TiO2(001) (anatase, hydroxylated, terminal OH at 4.7 nm⁻²), O atom (in C6H15O3Ti; bonded to C and Ti) of the adsorbed product of the step O-Ti(OiPr)3* + H2O → O-Ti(OH)(OiPr)2* + iPrOH (earlier: Ti(OiPr)4 binds at O-H and loses OiPr as iPrOH), surface coverage 0.78 nm⁻² by HSE06 ΔSCF on r²SCAN+rVV10 geometries (remark: not checked against measurements; the real surface's full reconstruction is left out; the product may have lower forms) → core-level O 1s binding-energy shift (relative to O bonded to C and Ti in gaseous Ti(OiPr)4) 0.08 eV
ZnGaInO4 (space group P2/m), tungsten atom occupying an indium lattice site adjacent to a zinc-on-gallium antisite, Ga and Zn ordered in rows, charge +2, on the In site with 6 O at 2.15 to 2.21 Å, atom: O with 1 W at 1.84 Å, 1 Zn at 2.16 Å and 1 In at 2.30 Å, 1.8 Å from the defect by PBEsol ΔSCF on r²SCAN geometries (remark: such values missed their lab check) → core-level O 1s binding-energy shift (relative to the same site in the perfect crystal) 1.11 eV, core-level O 1s binding-energy shift (relative to the mean over O's sites in the perfect crystal) 0.98 eV
amorphous In-Ga-Zn-O (In:Ga:Zn = 1:1:2), O atom (neighbours Zn at 1.84 Å (which has 4 O), Zn at 1.98 Å (4 O), Zn at 2.03 Å (4 O), In at 2.24 Å (5 O); 2.6 Å from the defect) at an O vacancy holding two H (charge 0; as two H on metals; the missing O was bonded to 2 In and 2 Zn; nearest metals Zn at 2.1 Å, Zn at 2.2 Å, In at 2.2 Å, In at 2.5 Å and Zn at 3.5 Å) by LAK ΔSCF on r²SCAN geometries (remark: not checked against measurements; a learned potential made the glass) → core-level O 1s binding-energy shift (relative to its element's mean in the defect-free film) -0.42 eV
a-In-Ga-O (cation ratio In:Ga = 1:1), O atom (neighbours Ga at 1.86 Å (which has 5 O), In at 2.10 Å (5 O), In at 2.17 Å (6 O), Ga at 2.31 Å (5 O)), quenched, defect-free, sample ID 2 by HSE06 ΔSCF on r²SCAN geometries (remark: not checked against measurements; a learned potential made the glass) → core-level O 1s binding-energy shift (relative to its element's mean in the defect-free film) 0.05 eV
SiO2/Al0.25Ga0.75N stack with interfaces on the polar Al0.25Ga0.75N faces, O atom (bonded to 1 Si at 1.59 Å and 1 Ga at 1.78 Å with an angle of 125°; 1.0 Å into the amorphous SiO2 from the interface at the metal face (0001) of Al0.25Ga0.75N) in a stack by PBEsol ΔSCF on HSE06 geometries (remark: atoms' shifts narrowly missed their lab check; one small model of the interface) → core-level O 1s binding-energy shift (relative to the mean line inside the amorphous SiO2) -1.51 eV, initial-state part of the O 1s shift (relative to the mean line inside the amorphous SiO2) -0.72 eV, final-state (screening) part of the O 1s shift (relative to the mean line inside the amorphous SiO2) -0.79 eV
HfO2 on SiO2 (both amorphous), O atom (bonded to 2 Si at 1.63 Å with an angle of 129°; 6.0 Å into the amorphous SiO2 from the interface) in a stack by HSE06 ΔSCF (remark: atoms' shifts narrowly missed their lab check; one small model of the interface; includes this model's interface dipole) → core-level O 1s binding-energy shift (relative to the mean line inside the amorphous HfO2) 1.66 eV
amorphous In-Ga-Zn-O (In:Ga:Zn = 1:3:2), O atom (neighbours Zn at 1.95 Å (which has 4 O), Zn at 2.02 Å (3 O), In at 2.08 Å (6 O), Zn at 2.09 Å (5 O); 2.64 Å from the defect) at an O vacancy holding two H (charge 0; as two H on metals; the missing O was bonded to 1 Ga and 3 Zn; nearest metals Ga at 1.8 Å, Zn at 2.0 Å, Zn at 2.2 Å, Zn at 2.2 Å and Ga at 3.0 Å) by HSE06 ΔSCF on r²SCAN geometries (remark: not checked against measurements; a learned potential made the glass) → core-level O 1s binding-energy shift (relative to its element's mean in the defect-free film) -0.37 eV
amorphous In-Ga-Zn-O (In:Ga:Zn = 2:1:1), O atom (neighbours Ga at 1.85 Å (which has 4 O), Zn at 1.99 Å (4 O), In at 2.07 Å (4 O); 2.1 Å from the defect) at an O vacancy (charge +2; the missing O was bonded to 2 In and 1 Zn; nearest metals In at 2.5 Å, In at 2.5 Å, Zn at 2.6 Å, Ga at 2.7 Å and Ga at 3.4 Å) by r²SCAN ΔSCF (remark: not checked against measurements; a learned potential made the glass; without the cell's charged background, about 0.2 eV higher per unit of positive charge) → core-level O 1s binding-energy shift (relative to its element's mean in the defect-free film) 0.65 eV
corundum (Al2O3), bismuth atom occupying an aluminum lattice site, charge 0, atom: O with 4 Al at 1.87 to 2.05 Å, 3.1 Å from the defect by HSE06 ΔSCF on r²SCAN geometries (remark: such values missed their lab check) → core-level O 1s binding-energy shift (relative to the perfect crystal) 0.02 eV
monoclinic HfO2 (space group P2_1/c), zirconium atom occupying a hafnium lattice site adjacent to an oxygen interstitial, charge -2, atom: O with 1 Zr at 2.08 Å, 2 Hf at 2.11 to 2.17 Å and 6 O at 2.34 to 2.70 Å, part of the defect by HSE06 ΔSCF on r²SCAN geometries (remark: such values missed their lab check) → core-level O 1s binding-energy shift (relative to the mean over O's sites in the perfect crystal) -1.57 eV
TiN(001)/a-HfO2/a-SiO2/TiN(001) with 1.7 nm⁻² of excess O, O atom (bonded to 1 Si at 1.59 Å and 1 Ti at 1.85 Å with an angle of 157°; 2.0 Å into the amorphous SiO2 from the electrode's outer plane) in a stack by PBEsol ΔSCF on r²SCAN geometries (remark: atoms' shifts narrowly missed their lab check; one small model of the interface; the shift's zero is unsure by a few tenths of an eV; includes this model's interface dipole) → core-level O 1s binding-energy shift (relative to the mean line 3 to 5.5 Å from the metal in the amorphous HfO2) -0.75 eV, initial-state part of the O 1s shift (relative to the mean line 3 to 5.5 Å from the metal in the amorphous HfO2) -0.88 eV, final-state (screening) part of the O 1s shift (relative to the mean line 3 to 5.5 Å from the metal in the amorphous HfO2) 0.13 eV
GeO2/Ge(001) (model 2), O atom (bonded to 3 Ge at 1.85 to 1.95 Å; 1.9 Å from the defect's centre; 1.0 Å into the Ge from the interface) at a Ge dangling bond (backed by two O and one Ge) (charge +1; 0.2 Å into the amorphous GeO2 from the interface) in a stack by r²SCAN ΔSCF on HSE06 geometries (remark: atoms' shifts narrowly missed their lab check; one small model of the interface) → core-level O 1s binding-energy shift (relative to the same atom without the defect) 1.49 eV
amorphous SiO2 layer on beta-Ga2O3(-201), O atom (bonded to 3 Ga at 1.81 to 1.94 Å; 1.7 Å into the β-Ga2O3 from the interface) in a stack by PBEsol ΔSCF on HSE06 geometries (remark: atoms' shifts narrowly missed their lab check; one small model of the interface) → core-level O 1s binding-energy shift (relative to the mean line inside the β-Ga2O3) -0.26 eV, initial-state part of the O 1s shift (relative to the mean line inside the β-Ga2O3) -0.46 eV, final-state (screening) part of the O 1s shift (relative to the mean line inside the β-Ga2O3) 0.20 eV
SiO2/Si(111) (model 2), O atom (bonded to 2 Si at 1.62 to 1.66 Å with an angle of 126°; 0.1 Å into the Si from the interface) in a stack by PBEsol ΔSCF on HSE06 geometries (remark: atoms' shifts narrowly missed their lab check; one small model of the interface; includes this model's interface dipole) → core-level O 1s binding-energy shift (relative to the mean line inside the amorphous SiO2) -1.31 eV, initial-state part of the O 1s shift (relative to the mean line inside the amorphous SiO2) -0.19 eV, final-state (screening) part of the O 1s shift (relative to the mean line inside the amorphous SiO2) -1.12 eV
alpha-quartz SiO2, selenium atom occupying an oxygen lattice site, charge 0, atom: O with 2 Si at 1.61 to 1.63 Å, 3.3 Å from the defect by r²SCAN ΔSCF (remark: such values missed their lab check) → core-level O 1s binding-energy shift (relative to the perfect crystal) 0.02 eV, initial-state part of the O 1s shift (relative to the perfect crystal) 0.20 eV, final-state (screening) part of the O 1s shift (relative to the perfect crystal) -0.18 eV
amorphous Ga-Zn oxide (Ga:Zn = 1:1), O atom (neighbours Ga at 1.84 Å (which has 4 O), Zn at 1.92 Å (4 O), Zn at 2.10 Å (4 O), Zn at 2.21 Å (4 O); 2.52 Å from the defect) at interstitial H (charge -1; as H on metal; nearest metals Zn at 1.7 Å, Zn at 1.8 Å, Ga at 2.5 Å, Zn at 3.1 Å and Ga at 3.3 Å) by LAK ΔSCF on r²SCAN geometries (remark: not checked against measurements; a learned potential made the glass; usually not the lowest form at this charge; without the cell's charged background, about 0.2 eV higher per unit of positive charge) → core-level O 1s binding-energy shift (relative to its element's mean in the defect-free film) -0.55 eV
Ga2O3 (amorphous), O atom (of a hydroxyl; neighbours Ga at 1.86 Å (which has 5 O), Ga at 1.95 Å (5 O); H at 0.970 Å; 0.97 Å from the defect) at interstitial H (charge +1; as a hydroxyl; nearest metals Ga at 2.3 Å, Ga at 2.3 Å, Ga at 2.8 Å, Ga at 2.8 Å and Ga at 3.2 Å) by r²SCAN ΔSCF (remark: a learned potential made the glass; without the cell's charged background, about 0.2 eV higher per unit of positive charge) → core-level O 1s binding-energy shift (relative to its element's mean in the defect-free film) 1.88 eV
hydroxylated hexagonal La2O3(0001) with a surface OH concentration of 10.0 × 10¹⁴ cm⁻², surface O atom (bonded to H and 3 La, and to Hf of the adsorbate; donating an H bond to N; 0.1 Å below the adsorbate-free surface's top heavy atom) beside the adsorbed product of the step O-H* + Hf(NMe2)4 → O-Hf(NMe2)3* + HNMe2, surface coverage 0.83 nm⁻² by r²SCAN ΔSCF on r²SCAN+rVV10 geometries (remark: its lab check passed, but had no case like this; one of several forms of this termination; the surface is metastable, as it has a lower form; the substrate's O line converged slowly; the product may have lower forms; a little less sure, as it converged slowly) → core-level O 1s binding-energy shift (relative to the substrate's own line) 2.14 eV, final-state (screening) part of the O 1s shift (relative to the substrate's own line) 1.12 eV
wurtzite ZnO (space group P63mc), vanadium (V, which isn't a vacancy) on Zn's site, charge +3, atom: O with 1 V at 1.74 Å and 3 Zn at 2.19 Å, 1.7 Å from the defect by HSE06 ΔSCF on r²SCAN geometries (remark: such values missed their lab check) → core-level O 1s binding-energy shift (relative to the perfect crystal) 2.69 eV
rhombohedral AlLaO3, silicon atom occupying an aluminum lattice site, charge +1, atom: O with 1 Si at 1.81 Å, 1 Al at 2.00 Å and 4 La at 2.54 to 2.86 Å, 1.8 Å from the defect by HSE06 ΔSCF on r²SCAN geometries (remark: such values missed their lab check) → core-level O 1s binding-energy shift (relative to the perfect crystal) 0.48 eV
amorphous SiO2 on amorphous InGaZnO4, O atom (bonded to 1 Si at 1.60 Å and 1 In at 2.07 Å with an angle of 131°; 5.4 Å from the defect's centre; 0.1 Å into the amorphous InGaZnO4 from the interface) at an O vacancy with added N (charge -1; 0.9 Å into the amorphous InGaZnO4 from the interface) in a stack by PBEsol ΔSCF on HSE06 geometries (remark: atoms' shifts narrowly missed their lab check; one small model of the interface) → core-level O 1s binding-energy shift (relative to the mean line inside the amorphous InGaZnO4 without the defect) -0.20 eV, initial-state part of the O 1s shift (relative to the mean line inside the amorphous InGaZnO4 without the defect) -1.02 eV, final-state (screening) part of the O 1s shift (relative to the mean line inside the amorphous InGaZnO4 without the defect) 0.82 eV
amorphous In-Ga-Zn oxide (In:Ga:Zn = 4:1:1), O atom (of a hydroxyl; neighbours Zn at 1.99 Å (which has 5 O), Ga at 2.07 Å (5 O), In at 2.24 Å (6 O); H at 1.025 Å; 1.03 Å from the defect) at interstitial H (charge +1; as a hydroxyl; nearest metals Zn at 2.3 Å, In at 2.6 Å, Ga at 2.7 Å, In at 2.7 Å and In at 2.9 Å) by HSE06 ΔSCF on r²SCAN geometries (remark: a learned potential made the glass; includes a lasting rearrangement of the glass; without the cell's charged background, about 0.2 eV higher per unit of positive charge) → core-level O 1s binding-energy shift (relative to its element's mean in the defect-free film) 0.90 eV
amorphous In-Zn oxide (In:Zn = 5:1), O atom (neighbours In at 2.11 Å (which has 5 O), In at 2.13 Å (6 O), In at 2.30 Å (5 O), In at 2.38 Å (6 O); 1.7 Å from the defect) at an O vacancy (charge +2; the missing O was bonded to 3 In; nearest metals In at 2.0 Å, In at 2.3 Å, In at 2.7 Å, In at 3.2 Å and In at 3.3 Å) by LAK ΔSCF on r²SCAN geometries (remark: not checked against measurements; a learned potential made the glass; without the cell's charged background, about 0.2 eV higher per unit of positive charge) → core-level O 1s binding-energy shift (relative to its element's mean in the defect-free film) 0.65 eV
α-quartz GeO2 (space group P3121), vacancy of Ge, charge -2, atom: O with 1 O at 1.48 Å and 1 Ge at 1.82 Å, part of the defect by r²SCAN ΔSCF (remark: such values missed their lab check; less sure, as charge may have moved towards the hole) → core-level O 1s binding-energy shift (relative to the perfect crystal) 0.27 eV, final-state (screening) part of the O 1s shift (relative to the perfect crystal) -0.17 eV